Computed values

[LAK on r2SCAN geometries] amorphous In-Ga-Zn-O (In:Ga:Zn = 3:2:1), Zn atom (bonded to 5 O; 2.69 Å from the defect) at interstitial H (charge +1; as a hydroxyl; nearest metals In at 2.4 Å, In at 2.6 Å, Ga at 2.6 Å, Ga at 2.6 Å and Zn at 2.7 Å) (remark: such values missed their lab check; a learned potential made the glass): QCC C_Q for Zn-67 = 19.9 MHz
[HSE06 on r2SCAN geometries] amorphous InGaZnO4 with a low mass density of 5.24 g cm⁻³, Zn atom (neighbours O at 1.97, 2.00 and 2.03 Å; H at 1.66 Å; nearest metal Zn at 2.80 Å; 1.66 Å from the defect) at interstitial H (charge -1; as H on metal; nearest metals Zn at 1.7 Å, Zn at 1.8 Å, Ga at 3.3 Å, In at 3.5 Å and In at 3.6 Å) (remark: such values missed their lab check; a learned potential made the glass; usually not the lowest form at this charge; includes a lasting rearrangement of the glass): QCC C_Q for Zn-67 = -13.6 MHz, quadrupolar asymmetry parameter ηQ = 0.25
[HSE06 on r2SCAN geometries] amorphous In-Ga-Zn-O (In:Ga:Zn = 4:1:1), Zn atom (bonded to 4 O at 1.89 to 2.06 Å), melt-quench model no. 3, without defects (remark: such values missed their lab check; a learned potential made the glass): QCC C_Q for Zn-67 = -23.4 MHz
[r²SCAN] amorphous In-Ga-Zn-O (In:Ga:Zn = 4:2:3), Zn atom (bonded to 4 O; 3.63 Å from the defect) at an O vacancy holding one H (charge +1; as H on metal; the missing O was bonded to 3 In and 1 Zn; nearest metals In at 2.1 Å, In at 2.3 Å, Zn at 2.3 Å, In at 2.4 Å and Zn at 3.2 Å) (remark: such values missed their lab check; a learned potential made the glass): QCC C_Q for Zn-67 = 14.7 MHz, quadrupolar asymmetry parameter ηQ = 0.87
[HSE06 on r2SCAN geometries] amorphous In-Ga-Zn-O (In:Ga:Zn = 2:1:3), Zn atom (bonded to 4 O; 3.38 Å from the defect) at an O vacancy holding one H (charge +1; as H on metal; the missing O was bonded to 2 In, 1 Ga and 1 Zn; nearest metals In at 2.1 Å, In at 2.3 Å, Ga at 2.3 Å, Zn at 3.0 Å and Zn at 3.4 Å) (remark: such values missed their lab check; a learned potential made the glass): QCC C_Q for Zn-67 = 21.6 MHz
[r²SCAN] amorphous In-Zn-O with In:Zn = 1:3, Zn atom (bonded to 4 O; 3.94 Å from the defect) at an O vacancy (charge 0; the missing O was bonded to 3 In and 1 Zn; nearest metals In at 2.0 Å, In at 2.0 Å, In at 2.7 Å, Zn at 2.7 Å and Zn at 2.9 Å) (remark: such values missed their lab check; a learned potential made the glass; it may ionize in a larger cell): QCC C_Q for Zn-67 = -11.6 MHz, quadrupolar asymmetry parameter ηQ = 0.81
[HSE06 on r2SCAN geometries] amorphous In-Zn-O with In:Zn = 1:2, Zn atom (bonded to 4 O; 2.94 Å from the defect) at an O vacancy holding one H (charge +1; as H on metal; the missing O was bonded to 1 In and 3 Zn; nearest metals Zn at 1.6 Å, Zn at 2.3 Å, In at 2.3 Å, Zn at 2.9 Å and Zn at 3.6 Å) (remark: such values missed their lab check; a learned potential made the glass; includes a lasting rearrangement of the glass): QCC C_Q for Zn-67 = -31.8 MHz
[HSE06 on r2SCAN geometries] amorphous In-Ga-Zn-O (In:Ga:Zn = 1:1:2), Zn atom (bonded to 4 O; 2.46 Å from the defect) at an O vacancy holding two H (charge +2; as one H on metal and a hydroxyl; the missing O was bonded to 2 In and 2 Zn; nearest metals In at 2.0 Å, Zn at 2.5 Å, In at 2.8 Å, Zn at 3.1 Å and Zn at 3.5 Å) (remark: such values missed their lab check; a learned potential made the glass; the sign means little, as η is near 1): QCC C_Q for Zn-67 = -23.8 MHz
[LAK on r2SCAN geometries] amorphous Ga-Zn-O with Ga:Zn = 1:5, Zn atom (bonded to 4 O; 3.52 Å from the defect) at an O vacancy holding one H (charge +1; as H on metal; the missing O was bonded to 4 Zn; nearest metals Zn at 1.8 Å, Zn at 1.9 Å, Zn at 1.9 Å, Zn at 2.7 Å and Ga at 3.8 Å) (remark: such values missed their lab check; a learned potential made the glass): QCC C_Q for Zn-67 = 31.8 MHz
[HSE06 on r2SCAN geometries] amorphous Ga-Zn-O with Ga:Zn = 1:1, Zn atom (bonded to 4 O; 3.99 Å from the defect) at an O vacancy (charge +2; the missing O was bonded to 1 Ga and 2 Zn; nearest metals Ga at 1.8 Å, Zn at 2.1 Å, Zn at 2.2 Å, Ga at 3.2 Å and Zn at 3.5 Å) (remark: such values missed their lab check; a learned potential made the glass): QCC C_Q for Zn-67 = 21.6 MHz
[LAK on r2SCAN geometries] amorphous In-Ga-Zn-O (In:Ga:Zn = 1:1:4), Zn atom (bonded to 4 O at 1.91 to 2.03 Å), melt-quench model no. 3, without defects (remark: such values missed their lab check; a learned potential made the glass): QCC C_Q for Zn-67 = -21.5 MHz
[r²SCAN] amorphous In-Ga-Zn-O (In:Ga:Zn = 5:1:6), Zn atom (bonded to 4 O; 2.53 Å from the defect) at interstitial H (charge -1; as a hydroxyl; nearest metals Zn at 2.4 Å, Zn at 2.5 Å, In at 2.7 Å, Zn at 2.9 Å and Zn at 3.3 Å) (remark: such values missed their lab check; a learned potential made the glass; it may ionize in a larger cell; metals trap two of the electrons, and in HSE06 such forms are almost never as stable as charge +1): QCC C_Q for Zn-67 = -21.2 MHz, quadrupolar asymmetry parameter ηQ = 0.87